r2SCAN+rVV10 predicts that the reaction CoCp(CO)2 → Co(C5H5)(CO)* + CO (neutral ligand's displacement) on (0001) surface of β-Si$_{3}$N$_{4}$ covered by 6.0 NH$_{2}$ and 6.0 NH per nm² (cell cross-section 1.50 nm² parallel to the surface) (remark: its electronic state is in doubt) has a Co-N distance at the transition state (a bond that the reaction forms) of 2.28 Å, a Co-C distance at the transition state (a bond that the reaction breaks) of 1.99 Å and a lower bound on the transition state's imaginary frequency of 219 cm-1.